Compound, Symmetry, Case, Method, Remark, Result, expt.
Hf₃V₈Mn, P-4m2, -, DFT-PBEsol, -, calculated bandgap 0.00 eV, -
Bi₂CrSbS₆, P2₁/m, -, r2SCAN+rVV10, the magnetic order is undecided, maximum atomic magnetic moment μ_max 2.79 μB; μ_0M_s 0.15 T; min(E_non-FM) − EFM 0.0 meV per magnetic atom, -
Sc₂Se₃, R-3c, -, r2SCAN+rVV10, -, calculated smallest valence-to-conduction band separation at the same k-point 1.51 eV, Sc2Se3 (Fddd): band gap = 2.13 eV
Mn₄Ni₄SbAs₃, P-43m, -, DFT-r2SCAN, -, average volume per atom 15.3 Å³/atom, -
Cu₂NiS₂, P-42₁m, "double counting: fixed, bands: pbesol, kelvin: 600", PBEsol+DMFT at 600 K with a fixed double counting, -, "proportion of states on the magnetic ions at the poorer edge of the DMFT band gap, defined as 0 if the gap is absent or set by a broad band 0.00 %", -
TiGeRuO₆, P2₁/c, -, DFT-r2SCAN, -, net magnetic moment μ 0.00 μB/atom, -
CaYFe4Si4, P4/mmm, -, DFT-PBEsol, -, average volume per atom 14.7 Å³/atom, -
Re₂Mn₂C, P-3m1, -, DFT-r2SCAN, -, maximum atomic magnetic moment μ_max 2.42 μB; μ_0M_s 0.00 T; abs((N_↑ − N_↓)/(N_↑ + N_↓)) at EF 0.00 %; min(E_non-FM) − EFM -13.3 meV per magnetic atom, -